First-principles data

underdense amorphous InGaZnO4 of density 5.24 g/cm³, O atom (bonded to 4 Zn; 3.15 Å from the defect) at interstitial H (charge -1; as H on metal; nearest metals In at 1.8 Å, Zn at 2.7 Å, Zn at 2.7 Å, Ga at 2.9 Å and Ga at 3.3 Å); LAK on r2SCAN geometries (remark: such values missed their lab check; a learned potential made the glass; usually not the lowest form at this charge); oxygen-17 quadrupolar coupling C_Q: 1.31 MHz
a-InGaZnO (In:Ga:Zn = 2:2:1), O atom (bonded to 1 Ga and 2 Zn; 3.76 Å from the defect) at interstitial H (charge +1; as a hydroxyl; nearest metals Zn at 2.4 Å, In at 2.4 Å, Zn at 2.6 Å, Ga at 2.7 Å and Zn at 2.9 Å); LAK on r2SCAN geometries (remark: such values missed their lab check; a learned potential made the glass); oxygen-17 quadrupolar coupling C_Q: 2.87 MHz
a-InGaZnO (In:Ga:Zn = 10:1:1), O atom (bonded to 3 In and 1 Zn at 1.92 to 2.28 Å), pristine structure from quench run 1; r2SCAN with semicore states (remark: such values missed their lab check; a learned potential made the glass); oxygen-17 quadrupolar coupling C_Q: -2.64 MHz
amorphous In-Ga-Zn oxide (In:Ga:Zn = 2:1:3), O atom (bonded to 2 In, 1 Ga and 1 Zn at 1.91 to 2.38 Å), defect-free, quenched sample 1; LAK on r2SCAN geometries (remark: such values missed their lab check; a learned potential made the glass); oxygen-17 quadrupolar coupling C_Q: 3.51 MHz
amorphous In-Ga-Zn oxide (In:Ga:Zn = 3:1:1), O atom (bonded to 4 In; 3.00 Å from the defect) at interstitial H (charge -1; as a hydroxyl; nearest metals In at 2.4 Å, In at 2.5 Å, In at 2.9 Å, Ga at 2.9 Å and Ga at 3.3 Å); LAK on r2SCAN geometries (remark: such values missed their lab check; a learned potential made the glass; metals trap two of the electrons, and in HSE06 such forms are almost never as stable as charge +1); oxygen-17 quadrupolar coupling C_Q: 3.90 MHz
amorphous In2O3, O atom (bonded to 3 In at 2.03 to 2.07 Å) (the lower in coupling of 2 such), pristine structure from quench run 2; r2SCAN with semicore states (remark: such values missed their lab check; a learned potential made the glass); oxygen-17 quadrupolar coupling C_Q: 4.72 MHz
a-InGaZnO (In:Ga:Zn = 1:3:2), O atom (bonded to 1 In and 2 Zn; 4.00 Å from the defect) at interstitial H (charge +1; as a hydroxyl; nearest metals Ga at 2.5 Å, In at 2.6 Å, Zn at 2.7 Å, Ga at 2.9 Å and Ga at 3.3 Å); LAK on r2SCAN geometries (remark: such values missed their lab check; a learned potential made the glass); oxygen-17 quadrupolar coupling C_Q: 4.02 MHz
amorphous In-Ga-O with In:Ga = 1:2, O atom (bonded to 1 In and 2 Ga at 1.80 to 2.11 Å), pristine structure from quench run 2; r2SCAN with semicore states (remark: such values missed their lab check; a learned potential made the glass); oxygen-17 quadrupolar coupling C_Q: -4.22 MHz
a-InGaZnO (In:Ga:Zn = 2:1:1), O atom (bonded to 1 In and 2 Ga; 2.77 Å from the defect) at interstitial H (charge +1; as a hydroxyl; nearest metals Ga at 2.3 Å, In at 2.4 Å, Ga at 2.5 Å, Ga at 2.8 Å and In at 3.0 Å); HSE06 on r2SCAN geometries (remark: such values missed their lab check; a learned potential made the glass); oxygen-17 quadrupolar coupling C_Q: 5.03 MHz
a-InGaZnO (In:Ga:Zn = 1:2:1), O atom (bonded to 2 In, 1 Ga and 1 Zn; 3.50 Å from the defect) at an O vacancy holding one H (charge +1; as H on metal; the missing O was bonded to 2 In and 1 Ga; nearest metals In at 2.0 Å, In at 2.1 Å, Ga at 3.0 Å, In at 3.3 Å and Zn at 3.3 Å); HSE06 on r2SCAN geometries (remark: such values missed their lab check; a learned potential made the glass); oxygen-17 quadrupolar coupling C_Q: -2.19 MHz
amorphous Ga-Zn-O with Ga:Zn = 1:1, O atom (of a hydroxyl; neighbours Ga at 1.97 Å (which has 5 O), Zn at 2.04 Å (5 O); H at 0.974 Å; 0.97 Å from the defect) at interstitial H (charge -1; as a hydroxyl; nearest metals Ga at 2.4 Å, Zn at 2.4 Å, Ga at 2.7 Å, Ga at 2.8 Å and Ga at 2.8 Å); LAK on r2SCAN geometries (remark: such values missed their lab check; a learned potential made the glass; metals trap two of the electrons, and in HSE06 such forms are almost never as stable as charge +1; includes a lasting rearrangement of the glass); oxygen-17 quadrupolar coupling C_Q: 6.65 MHz; η (EFG): 0.74
amorphous In-Zn-O with In:Zn = 1:1, O atom (bonded to 3 In and 1 Zn; 3.03 Å from the defect) at interstitial H (charge +1; as a hydroxyl; nearest metals In at 2.5 Å, In at 2.7 Å, In at 2.7 Å, Zn at 2.8 Å and Zn at 2.9 Å); LAK on r2SCAN geometries (remark: such values missed their lab check; a learned potential made the glass; includes a lasting rearrangement of the glass; the sign means little, as η is near 1); oxygen-17 quadrupolar coupling C_Q: -1.58 MHz
amorphous In-Ga-O with In:Ga = 3:1, O atom (bonded to 2 In and 1 Ga; 2.15 Å from the defect) at an O vacancy holding two H (charge +2; as one H on metal and a hydroxyl; the missing O was bonded to 1 In and 2 Ga; nearest metals In at 1.8 Å, Ga at 1.8 Å, Ga at 2.7 Å, Ga at 2.9 Å and Ga at 3.5 Å); HSE06 on r2SCAN geometries (remark: such values missed their lab check; a learned potential made the glass); oxygen-17 quadrupolar coupling C_Q: 4.68 MHz
amorphous In-Ga-Zn oxide (In:Ga:Zn = 3:1:2), O atom (bonded to 3 In and 1 Zn; 2.94 Å from the defect) at interstitial H (charge +1; as a hydroxyl; nearest metals In at 2.4 Å, In at 2.6 Å, In at 2.8 Å, In at 2.9 Å and In at 3.4 Å); LAK on r2SCAN geometries (remark: such values missed their lab check; a learned potential made the glass); oxygen-17 quadrupolar coupling C_Q: -2.69 MHz
amorphous In-Ga oxide (In:Ga = 1:1), O atom (bonded to 3 In and 1 Ga; to 2 In and 1 Ga without the defect; 3.07 Å from the defect) at an O vacancy holding one H (charge +1; as H on metal; the missing O was bonded to 1 In and 2 Ga; nearest metals Ga at 1.8 Å, Ga at 2.2 Å, In at 2.5 Å, Ga at 2.8 Å and In at 3.6 Å); r2SCAN (remark: such values missed their lab check; a learned potential made the glass); oxygen-17 quadrupolar coupling C_Q: 3.33 MHz; η (EFG): 0.27
amorphous In-Zn oxide (In:Zn = 1:5), O atom (bonded to 4 Zn; 2.79 Å from the defect) at an O vacancy holding one H (charge -1; as H on metal; the missing O was bonded to 4 Zn; nearest metals Zn at 1.8 Å, Zn at 1.9 Å, Zn at 2.2 Å, Zn at 2.8 Å and Zn at 3.4 Å); r2SCAN (remark: such values missed their lab check; a learned potential made the glass; it may ionize in a larger cell; metals trap two of the electrons, and in HSE06 such forms are almost never as stable as charge +1); oxygen-17 quadrupolar coupling C_Q: -1.80 MHz; η (EFG): 0.39